DFT results

## MnCu3 (Pm-3m), neutral Cu vacancy (V(Cu)), Cu-rich chemical potentials
DFT-r2SCAN results
formation energy without structural relaxation: 1.18 eV
ΔM_tot: 0.4 μ_B